formula, symmetry, system, theory, remark, result
"Si(100)-(2×1), with one OH and one H on each dimer, and every OH on the same side of the row", -, "band of the Si-O stretch of O bonded to Mo and Si (mixed with the Mo-O stretch of O bonded to Mo and Si; one mode per cell) at the reacting site after the step O-H* + MoO2Cl2 → O-MoO2Cl* + HCl, 1.2 nm² cell", GGA-PBEsol, "not checked against measurements; the product may have lower forms; rough, from few k-points", IR intensity per cell summed over both in-plane directions 400 km/mol
α-quartz SiO2, P3221, "Mg on Si's site next to a vacancy of O, net spin 1 μB at charge -1 and 0 μB at charge -2, in a metastable form at charge -2", r²SCAN, such energies were too low in their lab check, "vertical emission energy for radiative electron capture at charge state -1 0.30 eV; vertical photoionisation energy for electron release from charge state -2 3.68 eV; vertical transition energy for radiative hole capture, initial charge state -2 2.92 eV; vertical valence-band-to-defect transition energy, initial charge -1 6.31 eV"
fourth transition state in the aqueous cleavage of the Ge-Si bond of GeH2F-SiH3 (a cluster model of SiGe) by OH⁻, -, "3 further explicit waters, etchant at 1 mol/L, associative path; at this point: H transfer", B3LYP-D4/C-PCM, -, d(Ge–Si) for the bond to the leaving group 4.360 Å; magnitude of the unstable-mode frequency 1043 cm-1
ZnGaInO4, P2/m, "complex formed by an In vacancy and substitutional Si on the Ga site (V_In–Si_Ga), ordered cation arrangement, at the In site with 6 O nearest neighbours, mean distance 2.19 Å, net magnetization 2 μB in charge state +2 and 1 μB in charge state +1", HISS, the same atoms are lower as another defect; such values missed their lab check, emission bandwidth at 0 K for electron capture by a center of charge +2 0.53 eV
"SiHMe3 adsorbed on θ-TaN(0001), with a full layer of NH in the places of the next N", -, molecularly adsorbed at 1.12 per nm², rev-vdW-DF2, not checked against measurements; an idealized termination, E_ads (negative for stable adsorption) -0.39 eV
adsorbate-free Cu(100) surface, -, "ordered monolayer of the carboxylic acid C13H23F3O2 (R-COOH → RCOO* + ½ H2, R = 12,12,12-trifluorododecyl), grafting density 4.51 molecules/nm², 2 per simulation cell", optB88-vdW on rev-vdW-DF2 geometries, this kind of calculation missed its lab check; such changes were mostly too negative; noisy by about 0.05 eV, coating-induced work function change 0.57 eV
"dissociative electron ionisation of an isolated Fe(CO)4(N2) molecule into Fe(CO)3(N2)⁺, neutral CO and 2 outgoing electrons", -, -, PBE0-D3(BJ)//ωB97X-D3(BJ), the double hybrid and the other functionals disagree; a ground state's spin is unsure, thermochemical reaction threshold ΔE(0 K) 8.28 eV
reaction Si2H6* → 2 SiH3* on Ru(10-15) precovered with 2.4 Me-amd per nm², -, "1.69 nm² cell, Me-amd: N,N'-dimethylacetamidinate", harmonic transition-state theory on optB88-vdW//rev-vdW-DF2, "the same calculation in rev-vdW-DF2 missed its lab check on clean surfaces' barriers; the barrier may be far too high, as the path may not begin at the reactant's lowest pose; any barrier to entering the layer is left out; only an estimate, as no saddle converged", "base-10 logarithm of the reaction probability per incident gas molecule at 300 °C, if not blocked by the layer 0.0"
2H-stacked MoSe2 (P63/mmc) in which chlorine substitutes for 2.08% of the selenium atoms (impurity density 6.7×10²⁰ cm⁻³), -, "bulk layered host, neutral dopants in periodic supercell geometry, lattice held at undoped r2SCAN+rVV10 values, site sym. 3m, w/o SOC", LAK on r²SCAN+rVV10 geometries, not checked against measurements, theoretical undoped band-gap energy E_g0 1.062 eV
rearranged form of amorphous Al2O3 with F, -, "recoil ejection of O from the surface, kick along the outward normal to the O atom, which has 3 O-Al bonds to the surface and lies 1.41 Å below the highest atom, 1.11 nm² cell at 0 K", PBEsol on r²SCAN geometries, not checked against measurements; a learned potential made the glass, unrelaxed removal energy of neutral O (all atoms fixed) 10.06 eV
amorphous Ga-Zn oxide (Ga:Zn = 1:5), -, O atom (of those within 4 Å) whose 1s level changes most at interstitial H (charge -1), HSE06 on r²SCAN geometries, such values missed their lab check; a learned potential made the glass; some sites include a lasting rearrangement of the glass; most sites probably have a lower form, mean absolute value of C_Q(O-17) over the 9 sites bonded to 4 Zn 2.91 MHz
Ir, Fm-3m, "cleavage along a (111) plane doped with In at Ir sites, Γ_In = 3.91 nm⁻² (1 per 4 primitive 2D cells), cell charge q = 0, cleavage between atomic planes spaced by 2.22 Å, pre-cleavage state with In in the host", r²SCAN, -, net Bader charge of indium 1.11 e; d_min(In-Ir) 2.718 Å; expansion perpendicular to the sheet 0.11 Å
TaSi2, P6_222, "unsupported (0001) film with a thickness of 0.66 nm, made, 3 atomic layers thick, [10-10] transport direction, T = 300 K", r²SCAN, not checked against measurements, ballistic conductance per unit width for a Fermi level shift of -0.2 eV 6.62 G₀/nm; ballistic conductance per unit width for a Fermi level shift of -0.1 eV 6.75 G₀/nm; ballistic conductance per unit width for a Fermi level shift of +0.1 eV 5.54 G₀/nm; ballistic conductance per unit width for a Fermi level shift of +0.2 eV 5.33 G₀/nm
transition state for the gas-phase ligand-exchange reaction IrCl(CO)3 + SiH2Cl2 → IrH(CO)3 + SiHCl3, -, step 2 of the 2-step singlet mechanism, ωB97X-D3(BJ), -, d(Si–Cl) for the bond formed by the reaction 2.20 Å; Mayer bond order (MBO) of the Si–Cl bond created during the reaction 0.86
"lithium- and silicon-codoped wurtzite GaN, with 12.5% and 25% of cation sites occupied, respectively", -, "zero pressure, single Ga30Si12Li6N48 SQS realization, uniform (no nucleation or domain walls) switching through the layered hexagonal structure", r²SCAN+rVV10, not checked against measurements, "energy barrier for polarization reversal 414.3 meV per formula unit; ΔE between final and initial polarization states, E_final − E_initial, with dopants kept on their original sites 0.4 meV per formula unit; spontaneous polarization P_s (half the switched charge along c) 140.2 μC/cm²"
AlNi, Pm-3m, "uniaxial strain ⊥ (110), zero transverse strain", r²SCAN, -, ΔV/V_0 at 1.2% tensile strain 1.2 %; ΔV/V_0 at 3% tensile strain 3.0 %; ΔV/V_0 at 6% tensile strain 6.0 %; ΔV/V_0 at 9% tensile strain 9.0 %
"hydroxylated MgO(111), with 13.1 bridging OH per nm²", -, "reaction O-H* + Ti(NMe2)4 → O-Ti(NMe2)3* + HNMe2 (first ligand exchange), 0.91 nm² cell", r²SCAN+rVV10, crowded by its periodic images, change in the supercell dipole moment along the outward surface normal from the pre-reaction surface to the TS -0.60 e Å
amorphous Ga-Zn oxide (Ga:Zn = 5:1), -, "Ga atom (bonded to 4 O; 2.06 Å from the defect) at an O vacancy with two H 2.7 and 4.2 Å away (charge +2; as one H on metal and a hydroxyl; the missing O was bonded to 3 Ga; the metals nearest to the vacant site are Ga at 2.0 Å, Ga at 2.1 Å, Ga at 2.4 Å, Ga at 2.8 Å and Ga at 3.4 Å)", HSE06 on r²SCAN geometries, such values missed their lab check; a learned potential made the glass, ⁷¹Ga quadrupolar coupling constant C_Q 18.8 MHz
AlRu, Pm-3m, "Br_i migration, HBr/H2 atmosphere at 1 bar per gas, treated as a dilute solid solution with no compound precipitation", RPBE + harmonic transition-state theory on rescaled r²SCAN geometries and vibrations, "not checked against measurements; the small cell strains the interstitial, raising its energy; the small cell strains the saddle, raising its energy", log10 permeability in atoms/(m·s) at 100 °C -95.7; log10 permeability in atoms/(m·s) at 400 °C -45.3; log10 permeability in atoms/(m·s) at 800 °C -21.9
"threefold As with two Ga and one As neighbour, carrying a dangling bond, near the interface of Al2O3 on As-terminated GaAs(001)", -, "1.2 Å into the GaAs from interface 1, the upper As-terminated (001) face of GaAs against Al2O3, total charge 0, reaction: As• + HF → As-F + H", LC-ωPBE, "one path at one site in one model; the dangling bond's spin starts on another atom; the released atom ends up bonded, not free; an end point may not be fully relaxed; the path dips below its start; not checked against measurements", formation energy of the initial state from the neutral dangling bond and gas-phase HF -0.43 eV
"layered hexagonal AlN co-doped with 16.7 cat% Zn and 16.7 cat% Zr, held flat", -, "on a wurtzite-phase (0001) template at +2% epitaxial strain, single quasirandom Al32Zn8Zr8N48 supercell", r²SCAN+rVV10, not checked against measurements, a lattice parameter 3.285 Å; c-axis lattice constant 4.524 Å
hydroxylated bixbyite In2O3(111) surface with 3.4 bridging OH groups per nm², -, "surface O atom (bonded to H and In, and to Zn of the adsorbate; 0.8 Å above the adsorbate-free surface's top heavy atom) beside the adsorbed product of the step O-ZnEt* + H2O → O-Zn(OH)* + C2H6 (earlier: ZnEt2 binds at O-H and loses Et as C2H6), at a coverage of 0.56/nm²", r²SCAN+rVV10, the product may have lower forms, r(O-H) 0.96 Å; r(O-In) 2.25 Å; O(surface)-Zn(adsorbate) bond distance 1.91 Å
reaction Co(EtCp)2(g) + Al(CH3)3(g) → CoAl(s) + 19/9 cyclo[C(CHCH3)CHCHCHCH](g) + 11/18 H2(g) + 20/9 CH4(g), -, -, RPBE//rev-vdW-DF2, "this method missed its lab check, putting depositions too far uphill", "electronic energy change of the reaction, ΔE -0.71 eV; ΔG_rxn (200 °C, each gas at 1 bar) -2.58 eV; ΔG_rxn (300 °C, each gas at 1 bar) -2.92 eV; ΔG_rxn (400 °C, each gas at 1 bar) -3.27 eV"
H migration toward the interior of Ti5Si3 at its Si/Ti-terminated (0001) facet, -, "2.1 H nm⁻², initial state: lowest-energy site ≤ 2.15 Å deep, final state: lowest-energy site 2.15–4.3 Å deep", BEEF-vdW on rescaled rev-vdW-DF2 geometries, not checked against measurements, overall energy barrier without zero-point correction 0.36 eV
"reaction of gaseous WF6 with 7/6 Si3H8(g) to give solid WSi2, 3/2 SiF4(g) and 14/3 H2(g)", -, -, CCSD(T) with measured sublimation enthalpies and rev-vdW-DF2's formation energy of the solid, -, ΔH_298K for the reaction -8.31 eV
a 3-atom Pd cluster on bare TiC(100), -, "lowest form found, unreacted with the surface", RPBE, the same calculation in r2SCAN+rVV10 missed its lab check, "energy gain per atom on clustering of isolated adatoms (positive if clustering is favourable) 0.22 eV; energy to remove one atom from the cluster as an isolated adatom 0.36 eV; per-atom atomization energy of the supported cluster, to free atoms and the bare surface 2.77 eV"
"freestanding (011)-oriented Hf0.5Zr0.5O2 thin film 12 cation layers thick, cut from the ferroelectric orthorhombic Pca2_1 phase", -, "3 H2O adsorbed per side and 1 H⁺ moved to the negative side from the positive side for every 37 Å², alternately stacked Hf and Zr planes, polar direction parallel to c", one-shot HSE06 on r²SCAN+rVV10 orbitals and geometries, not checked against measurements; some molecules are loosely bound and turn easily; sensitive to the arrangement of H; the k-mesh can miss a band edge, "electron affinity χ of the positively poled surface, referenced to the bulk conduction band minimum 1.02 eV"
Au, Fm-3m, "substitutional Pd (Au site) at the 1/2⟨110⟩ dislocation of 60° character, dislocation with b = 1/2⟨110⟩ lying along ⟨110⟩ in the (111) slip plane, defect–image distance 8.7 Å along the line", GGA-PBEsol, -, bulk value of the shortest Pd bond length 2.86 Å; Löwdin partial charge of Pd in bulk material -0.07 e
amorphous indium-zinc oxide (1:2 In:Zn), -, "In atom (neighbours O at 2.11, 2.11, 2.18, 2.18, 2.19 and 2.27 Å; nearest metal Zn at 3.10 Å), pristine structure from quench run 3", r²SCAN ΔSCF, not checked against measurements; a learned potential made the glass, indium 3d core-level binding energy minus its mean value in the film without defects -0.48 eV
amorphous indium-zinc oxide (1:5 In:Zn), -, "O atom (of a hydroxyl; neighbours Zn at 1.99 Å (which has 5 O), Zn at 2.03 Å (4 O), Zn at 2.15 Å (5 O); H at 0.967 Å; 0.97 Å from the defect) at interstitial H (charge +1; as a hydroxyl; nearest metals Zn at 2.2 Å, Zn at 2.3 Å, Zn at 2.5 Å, Zn at 2.8 Å and Zn at 2.9 Å)", LAK on r²SCAN geometries, such values missed their lab check; a learned potential made the glass, NQCC C_Q for ¹⁷O -7.59 MHz; asymmetry parameter of the nuclear quadrupole interaction 0.14
MoO2Cl2 on rutile GeO2(110) with a fluorinated surface of 5.6 terminal and 5.6 bridging F per nm², -, "coverage 0.93 per nm², reacted: MoO2FCl2 (with F from the surface, on Ge)", HSE06-D3//r²SCAN+rVV10, not checked against measurements; depends on the slab's thickness; other products may be lower, "ΔE_ads, reactive, from the gas phase (exothermic < 0) -0.63 eV"
the gas-phase ligand exchange SiHBr3 + SiH4 → SiH2Br2 + SiH3Br, -, -, CCSD(T)//ωB97X-D3(BJ), "not checked against measurements; its basis overbinds saddles with such heavy atoms, so the barrier is probably too low", enthalpic barrier at 298 K from infinitely separated reactants along the singlet reaction path 192.1 kJ/mol